Q: What does r²SCAN+U give for Mg2V3O8 in P63mc?
A: The shear modulus is 69 GPa and the Young's modulus is 181 GPa.

Task: estimate the r2SCAN result for B$_2$Fe$_3$V$_{14}$ in Cmmm.
Answer: shear modulus 72 GPa and Young's modulus 189 GPa

Q: What does r2SCAN give for monoclinic Pb3(PO4)2 in C2/c?
A: The shear modulus is 18 GPa and the Young's modulus is 47 GPa.

Q: What does r2SCAN give for BaFeMnS$_4$ in C2/m?
A: The shear modulus is 18 GPa and the Young's modulus is 46 GPa.

Q: What does PBEsol give for HfN$_3$W in Pnma?
A: The shear modulus is 125.5 GPa and the Young's modulus is 330 GPa.

Q: What does r2SCAN give for KTa50Te10 in I4/m?
A: The shear modulus is 28 GPa and the Young's modulus is 70 GPa.

Task: estimate the r²SCAN+U+rVV10 result for hohmannite (Fe$_2$O(SO$_4$)$_2$·8H$_2$O).
Answer: shear modulus 16 GPa and Young's modulus 41 GPa

Q: What does LDA give for Cu$_2$RuTi$_2$ in I4/mmm?
A: The shear modulus is 82 GPa and the Young's modulus is 218 GPa.

Q: What does PBEsol give for Cr$_2$La$_3$N$_6$ in I4/mmm?
A: The shear modulus is 83 GPa and the Young's modulus is 216 GPa.

Q: What does r2SCAN give for Cu$_3$GaMn$_6$ in C2?
A: The shear modulus is 60 GPa and the Young's modulus is 150 GPa.

Q: What does r2SCAN give for F22H6NRbSi2Sr in P1, triclinic?
A: The shear modulus is 5 GPa and the Young's modulus is 13 GPa.

Q: What does r²SCAN+U give for Mg$_7$MnO$_{14}$V$_6$ in R$\bar{3}$?
A: The shear modulus is 117 GPa and the Young's modulus is 287 GPa.

Task: estimate the r2SCAN result for BiIn$_2$Na in P4/mmm.
Answer: shear modulus 9 GPa and Young's modulus 24 GPa

Q: What does r2SCAN give for BCoTa in P$\bar{6}$2m?
A: The shear modulus is 177.1 GPa and the Young's modulus is 440 GPa.

Task: estimate the r2SCAN result for Al$_2$MnPt in P4/mmm.
Answer: shear modulus 74 GPa and Young's modulus 186 GPa

Q: What does r²SCAN+rVV10 give for Ga$_2$SiTe in I$\bar{4}$2d?
A: The shear modulus is 36 GPa and the Young's modulus is 89 GPa.

Task: estimate the r2SCAN result for AlC$_4$Ti$_8$ in I4/m.
Answer: shear modulus 73 GPa and Young's modulus 190 GPa

Q: What does r2SCAN give for Nb4MnC2 in Cmcm?
A: The shear modulus is 124 GPa and the Young's modulus is 304 GPa.

Task: estimate the r2SCAN result for NaMgSi3N5 in P21.
Answer: shear modulus 112 GPa and Young's modulus 279 GPa

Task: estimate the r²SCAN+rVV10 result for LiMo$_3$Se$_3$ in P$\bar{3}$.
Answer: shear modulus 18 GPa and Young's modulus 47 GPa

Q: What does r2SCAN give for C$_3$Cr$_2$V$_2$ in R$\bar{3}$m?
A: The shear modulus is 156 GPa and the Young's modulus is 379 GPa.

Task: estimate the r2SCAN result for Li$_3$N$_2$Ni$_2$ in Pmm2.
Answer: shear modulus 38 GPa and Young's modulus 97 GPa

Task: estimate the r2SCAN result for TiVN2 in P2/c.
Answer: shear modulus 186 GPa and Young's modulus 452 GPa

Task: estimate the r2SCAN result for FeSb$_2$ in Pnnm.
Answer: shear modulus 59 GPa and Young's modulus 141 GPa

Task: estimate the r2SCAN result for eta-carbide CMn3W3.
Answer: shear modulus 143 GPa and Young's modulus 348 GPa

Q: What does r2SCAN give for As$_2$Ca$_3$Fe$_2$La$_2$N$_6$Nb$_2$S in I4/mmm?
A: The shear modulus is 60 GPa and the Young's modulus is 149 GPa.

Q: What does r2SCAN give for GeLi$_2$Mn$_2$O$_5$ in Cm?
A: The shear modulus is 31 GPa and the Young's modulus is 83 GPa.

Task: estimate the r2SCAN result for Ni$_2$Pd$_4$Sc in Cmmm.
Answer: shear modulus 63 GPa and Young's modulus 168 GPa

Task: estimate the r2SCAN result for La$_3$PbRu in Pnma.
Answer: shear modulus 17 GPa and Young's modulus 46 GPa

Task: estimate the r2SCAN result for Nb6BiSb in F4132.
Answer: shear modulus 79 GPa and Young's modulus 205 GPa

Q: What does r2SCAN give for HMnPd$_4$ in P4/mmm?
A: The shear modulus is 57 GPa and the Young's modulus is 153 GPa.

Q: What does r2SCAN give for AgO$_6$OsSr$_3$ in R$\bar{3}$c?
A: The shear modulus is 52 GPa and the Young's modulus is 135 GPa.